Computed values

Si3C2 in #8, under uniaxial strain of -0.8% in the [010] direction by GFN1-xTB (tight binding) -> N(E) within ~0.2 eV of E_F 0.214 states/eV per atom, strain-induced change in total energy 0.422 meV/atom, σ (uniaxial, tension positive) -1.128 GPa
L12 InLa3, -2% biaxial strain parallel to (110) by MACE-MPA-0 (machine-learned potential) -> strain-induced change in total energy 6.514 meV/atom, mean in-plane stress (negative in compression) -1.637 GPa
ordered LiTa0.5Nb0.5O3 in #83, at p = 8 GPa by HSE06@PBE -> computed band gap 4.00 eV
ReVS2Te2 in #187 by vdW-DF-C09 -> magnetic moment per atom 0.12 Bohr magnetons per atom